{"formula": "C4Fe3Ru", "sg": "R3", "xc": "DFT-PBEsol", "lattice constant a [Å]": 5.883, "lattice constant c [Å]": 7.039, "density [g/cm³]": 7.477, "mean distance to the nearest neighbour [Å]": 1.891, "shortest distance from C to its first shell of neighbours [Å]": 1.878, "longest distance from C to its first shell of neighbours [Å]": 2.019}